[r2SCAN+rVV10] LaSe(100) (Fm-3m)/Co2MnSn(100) (Fm-3m): work of separation = 2.16 J/m², shortest distance across = 2.15 Å, contact potential = -1.90 eV
[r2SCAN with HSE06 band edges] PdSi on Si(001), with segregated H (remark: this method failed its lab check): electron barrier = 0.65 eV, hole barrier = 0.46 eV
[r2SCAN+rVV10] Ibam V6Si5(010) on I4/mmm Ba4Sb2O(001) (remark: this method failed a lab check: work of separation): work of separation = 0.94 J/m²
[dielectric-dependent PBE0] amorphous Zn0.6Y0.4O1.2 on monolayer WS2 (remark: a learned potential made the glass; this method failed its lab check): calculated insulator gap = 4.194 eV